DFT results

Crystal & Symmetry & Theory & Result \\
\hline
Lu$_4$B$_3$C$_4$ & P$\bar{1}$ & r2SCAN & Lu 5d orbital occupancy per atom 2.0; Lu 4f orbital occupancy per atom 14; occupied Lu 4f band centre relative to E$_F$ -4.12 eV; B 2p orbital occupancy per atom 2.3; C 2p orbital occupancy per atom 3.4; occupied C 2p band centre relative to E$_F$ -3.29 eV \\
Rb2K2PuO6 & C2/m & r2SCAN shifted to the HSE06 gap & static index of refraction (electronic only) 1.82; clamped-ion dielectric permittivity ε(∞) 3.32; refractive index at a wavelength of 589 nm 1.89; optical anisotropy Δn in the long-wavelength limit 0.031; optical anisotropy Δn (589 nm) 0.040; optical absorption edge at 1 μm⁻¹ (direct transitions only) 3.84 eV \\